Calculated properties

We ran PET-OMAD-S (machine-learned potential) on HgTe₇Zn₆ [No. 160] and found that its lowest optical phonon frequency at Γ (imaginary shown as negative) is 17.46 cm^-1. When ordered Ge₀.₅Si₀.₅O₂ [No. 65] (under biaxial strain of -1.5% in the (001) plane) is calculated with PBE, the lowest optical phonon frequency at Γ (imaginary shown as negative) is 175.2 cm^-1. When BaBiCdF [No. 129] (ε_[001] = -2%, uniaxial) is calculated with PET-MAD-S 1.6 (machine-learned potential), the lowest optical phonon frequency at Γ (imaginary shown as negative) is 31.33 cm^-1. When Cl₆HfRb₂ [No. 225] (at the lattice parameters of Cs₂HfCl₆) is calculated with PBEsol, the lowest optical phonon frequency at Γ (imaginary shown as negative) is 23.91 cm^-1.